First-principles data

We ran r²SCAN+rVV10 on triclinic C10H12CdCl2CuN4O7 (#2) and found that its electrons per atom (filled shells, Cl 3p) is 5.7 and its band centre from the valence band top (filled shells, Cl 3p) is -1.32 eV.

We ran DFT (r2SCAN) on orthorhombic Sc2GaAl2 (#38) and found that its resistivity times mean free path along worst axis is 23.1 ×10⁻¹⁶ Ω m².